{"compound": "GdCo2Ge2", "space_group": "No. 139", "method": "PBEsol+DMFT", "remark": "not the ground state", "largest local d moment surviving at long times in the paramagnet [μB]": 0.196, "maximum short-time (τ = 0) d-shell moment [μB]": 1.413, "m*/m_band": 1.326}
{"compound": "Ti2SSe3", "space_group": "No. 6", "system": "-3% uniaxial strain along [100]", "method": "PBEsol+DMFT", "largest local d moment surviving at long times in the paramagnet [μB]": 0.059, "maximum short-time (τ = 0) d-shell moment [μB]": 1.465, "m*/m_band": 1.091}
{"compound": "LiVCoAl", "space_group": "No. 216", "system": "+2.4% biaxial strain in the (001) plane, other dimensions held", "method": "PBEsol+DMFT", "largest local d moment surviving at long times in the paramagnet [μB]": 0.052, "maximum short-time (τ = 0) d-shell moment [μB]": 1.966}
{"compound": "HfVSi2O7", "space_group": "No. 5", "system": "at 3 GPa", "method": "PBEsol+DMFT", "largest local d moment surviving at long times in the paramagnet [μB]": 2.941, "maximum short-time (τ = 0) d-shell moment [μB]": 3.004}
{"compound": "TiSi3C4", "space_group": "P3m1", "method": "PBEsol+DMFT", "largest local d moment surviving at long times in the paramagnet [μB]": 0.056, "maximum short-time (τ = 0) d-shell moment [μB]": 1.468}
{"compound": "NiCuTe", "space_group": "F-43m", "system": "at 5 GPa", "method": "PBEsol+DMFT", "largest local d moment surviving at long times in the paramagnet [μB]": 0.060, "maximum short-time (τ = 0) d-shell moment [μB]": 0.916, "m*/m_band": 1.169}
{"compound": "2H-BaNiO3", "space_group": "P63/mmc", "system": "+1% biaxial strain in the (0001) plane", "method": "PBEsol+DMFT", "largest local d moment surviving at long times in the paramagnet [μB]": 0.000, "maximum short-time (τ = 0) d-shell moment [μB]": 1.181}
{"compound": "BaRuP", "space_group": "P4/nmm", "method": "PBEsol+DMFT", "largest local d moment surviving at long times in the paramagnet [μB]": 0.044, "maximum short-time (τ = 0) d-shell moment [μB]": 1.425, "m*/m_band": 1.042}
{"compound": "RhNi7", "space_group": "No. 225", "method": "PBEsol+DMFT", "largest local d moment surviving at long times in the paramagnet [μB]": 0.431, "maximum short-time (τ = 0) d-shell moment [μB]": 1.225, "m*/m_band": 2.138}
{"compound": "BeAg2TiS4", "space_group": "No. 121", "system": "-2% uniaxial strain along [100]", "method": "PBEsol+DMFT", "largest local d moment surviving at long times in the paramagnet [μB]": 0.028, "maximum short-time (τ = 0) d-shell moment [μB]": 1.468}
{"compound": "Ta2MoSi6", "space_group": "No. 21", "method": "PBEsol+DMFT", "largest local d moment surviving at long times in the paramagnet [μB]": 0.069, "maximum short-time (τ = 0) d-shell moment [μB]": 1.707, "m*/m_band": 1.025}
{"compound": "ruthenium(III) oxide", "space_group": "No. 15", "method": "PBEsol+DMFT", "largest local d moment surviving at long times in the paramagnet [μB]": 0.309, "maximum short-time (τ = 0) d-shell moment [μB]": 1.394, "m*/m_band": 1.425}
{"compound": "HfV2N", "space_group": "No. 129", "system": "on the lattice of HfTa2N", "method": "PBEsol+DMFT", "largest local d moment surviving at long times in the paramagnet [μB]": 1.347, "maximum short-time (τ = 0) d-shell moment [μB]": 2.329, "m*/m_band": 2.220}
{"compound": "Heusler GdPd2In", "system": "+2% biaxial strain in the (001) plane", "method": "PBEsol+DMFT", "largest local d moment surviving at long times in the paramagnet [μB]": 0.010, "maximum short-time (τ = 0) d-shell moment [μB]": 0.728, "m*/m_band": 1.010}
{"compound": "NbW5Mo2", "space_group": "I4/mmm", "method": "PBEsol+DMFT", "largest local d moment surviving at long times in the paramagnet [μB]": 0.066, "maximum short-time (τ = 0) d-shell moment [μB]": 1.719, "m*/m_band": 1.030}
{"compound": "NbAl", "space_group": "No. 227", "method": "PBEsol+DMFT", "largest local d moment surviving at long times in the paramagnet [μB]": 0.129, "maximum short-time (τ = 0) d-shell moment [μB]": 1.711, "m*/m_band": 1.116}
{"compound": "RuCo2Al3", "space_group": "No. 123", "method": "PBEsol+DMFT", "largest local d moment surviving at long times in the paramagnet [μB]": 0.120, "maximum short-time (τ = 0) d-shell moment [μB]": 1.360, "m*/m_band": 1.292}
{"compound": "Hf6NiPt", "space_group": "No. 200", "method": "PBEsol+DMFT", "largest local d moment surviving at long times in the paramagnet [μB]": 0.061, "maximum short-time (τ = 0) d-shell moment [μB]": 1.083, "m*/m_band": 1.026}
{"compound": "FePd2Rh", "space_group": "No. 119", "system": "at 4 GPa", "method": "PBEsol+DMFT", "largest local d moment surviving at long times in the paramagnet [μB]": 2.834, "maximum short-time (τ = 0) d-shell moment [μB]": 2.987}
{"compound": "Mg3TiRh4", "space_group": "No. 123", "method": "PBEsol+DMFT", "largest local d moment surviving at long times in the paramagnet [μB]": 0.057, "maximum short-time (τ = 0) d-shell moment [μB]": 1.543, "m*/m_band": 1.111}
{"compound": "Ta2Co", "space_group": "No. 140", "method": "PBEsol+DMFT", "largest local d moment surviving at long times in the paramagnet [μB]": 0.045, "maximum short-time (τ = 0) d-shell moment [μB]": 1.435, "m*/m_band": 1.076}
{"compound": "Li2Ag2TiS4", "space_group": "No. 121", "method": "PBEsol+DMFT", "largest local d moment surviving at long times in the paramagnet [μB]": 0.036, "maximum short-time (τ = 0) d-shell moment [μB]": 1.492}
{"compound": "Heusler MnPd2In", "system": "at 2.5 GPa", "method": "PBEsol+DMFT", "largest local d moment surviving at long times in the paramagnet [μB]": 3.993, "maximum short-time (τ = 0) d-shell moment [μB]": 4.073}
{"compound": "hcp Ru", "space_group": "P63/mmc", "method": "PBEsol+DMFT", "largest local d moment surviving at long times in the paramagnet [μB]": 0.089, "maximum short-time (τ = 0) d-shell moment [μB]": 1.585, "m*/m_band": 1.188}